Computed values

## amorphous InGaZnO4 with a low mass density of 5.53 g cm⁻³, O atom (bonded to 1 In and 2 Zn at 1.88 to 2.15 Å), undefected host, quenched structure no. 2
LAK on r2SCAN geometries results
remark: such values missed their lab check; a learned potential made the glass
¹⁷O NMR quadrupolar coupling parameter C_Q: 1.60 MHz